DFT results

r2SCAN molecular dynamics gives the recoil ejection of N from the surface of initially bare TiN(100), with N replaced by 3 Cl at 2.8 per nm² (single trajectory, N bonded to 4 Ti atoms of the slab and 2.65 Å lower than the highest atom, given 11.79 eV of kinetic energy along the outward normal, 0.71 nm² supercell, T = 0 K) a rise of the N (at 4.3 fs) of 0.54 Å, a rise of the N (at 9.02 fs) of 1.07 Å, a rise of the N (at 13.7 fs) of 1.51 Å, a rise of the N (at 20.72 fs) of 2.03 Å, a rise of the N (at 29.36 fs) of 2.51 Å and a rise of the N (at 44.13 fs) of 3.04 Å.